{"formula": "amorphous InGaZnO4 (a-InGaZnO4)", "case": "Zn atom (neighbours O at 1.86, 1.97 and 2.12 Å; H at 1.78 Å; nearest metal In at 3.02 Å; 1.78 Å from the defect) at an O vacancy holding one H (charge 0; as H on metal; the missing O was bonded to 1 In, 1 Ga and 2 Zn; nearest metals Ga at 2.0 Å, Zn at 2.2 Å, In at 2.3 Å, Zn at 2.4 Å and In at 3.5 Å)", "xc": "HSE06 on r2SCAN geometries", "remark": "not checked against measurements; a learned potential made the glass; it may ionize in a larger cell; the isotropic part lacks core polarization; this form is never the stable one in HSE06", "Fermi contact term a_iso for ⁶⁷Zn [MHz]": 13.9, "principal ⁶⁷Zn HFCC (smallest in magnitude) [MHz]": 12.5, "intermediate-magnitude principal value of the ⁶⁷Zn hyperfine tensor [MHz]": 12.9, "zinc-67 principal hyperfine parameter A of largest magnitude [MHz]": 16.4}
{"formula": "amorphous In-Zn mixed oxide with a molar In-to-Zn ratio of 1:5", "case": "Zn atom (neighbours O at 1.87 and 1.98 Å; H at 1.75 Å; nearest metal Zn at 2.47 Å; 1.65 Å from the defect) at an O vacancy holding one H (charge 0; as H on metal; the missing O was bonded to 1 In and 3 Zn; nearest metals Zn at 1.7 Å, Zn at 2.0 Å, Zn at 2.2 Å, In at 2.7 Å and Zn at 3.2 Å)", "xc": "HSE06 on r2SCAN geometries", "remark": "not checked against measurements; a learned potential made the glass; the isotropic part lacks core polarization", "Fermi contact term a_iso for ⁶⁷Zn [MHz]": 138, "principal ⁶⁷Zn HFCC (smallest in magnitude) [MHz]": 125, "intermediate-magnitude principal value of the ⁶⁷Zn hyperfine tensor [MHz]": 126, "zinc-67 principal hyperfine parameter A of largest magnitude [MHz]": 164}
{"formula": "amorphous multicomponent oxide with In, Ga and Zn cations in a mole ratio of 1:3:6", "case": "Zn atom (neighbours O at 1.83 and 1.87 Å; nearest metal Ga at 2.62 Å; 2.04 Å from the defect) at an O vacancy holding one H (charge 0; as H on metal; the missing O was bonded to 2 Ga and 2 Zn; nearest metals Zn at 2.0 Å, Zn at 2.1 Å, Ga at 2.1 Å, Ga at 2.3 Å and Zn at 3.1 Å)", "xc": "LAK on r2SCAN geometries", "remark": "not checked against measurements; a learned potential made the glass; the isotropic part lacks core polarization; this form is never the stable one in HSE06", "Fermi contact term a_iso for ⁶⁷Zn [MHz]": 165, "principal ⁶⁷Zn HFCC (smallest in magnitude) [MHz]": 148, "intermediate-magnitude principal value of the ⁶⁷Zn hyperfine tensor [MHz]": 158, "zinc-67 principal hyperfine parameter A of largest magnitude [MHz]": 188}
{"formula": "amorphous Ga-Zn mixed oxide with a molar Ga-to-Zn ratio of 1:2", "case": "Zn atom (neighbours O at 1.88, 1.90 and 1.92 Å; nearest metal Ga at 3.08 Å; 2.07 Å from the defect) at an O vacancy with one H 2.1 Å away (charge 0; as H on metal; the missing O was bonded to 1 Ga and 3 Zn; the metals nearest to the vacant site are Ga at 1.7 Å, Zn at 2.1 Å, Zn at 2.4 Å, Zn at 2.4 Å and Zn at 3.3 Å)", "xc": "DFT-r2SCAN", "remark": "not checked against measurements; a learned potential made the glass; it may ionize in a larger cell; the isotropic part lacks core polarization; this form is never the stable one in HSE06", "Fermi contact term a_iso for ⁶⁷Zn [MHz]": 7.6, "principal ⁶⁷Zn HFCC (smallest in magnitude) [MHz]": 4.3, "intermediate-magnitude principal value of the ⁶⁷Zn hyperfine tensor [MHz]": 6.1, "zinc-67 principal hyperfine parameter A of largest magnitude [MHz]": 12.3}